Computed values

According to r2SCAN+rVV10, the band of the O-H stretch of hydrogen-bonded OH bonded to Si (one mode per cell) at the reacting site after the step O-H* + InMe3 → O-InMe2* + CH4 on hydroxylated (101) face of α-cristobalite SiO2 with 4.9 OH nm⁻² present as single silanols (A_cell = 1.6 nm²) (remark: the product may have lower forms) has a mean length of the bonds involved in the stretch of 0.977 Å, a bond-parallel Cartesian force constant k_∥ between the two bonded atoms of 43.2 eV/Å² and a d(H···O) of 2.06 Å.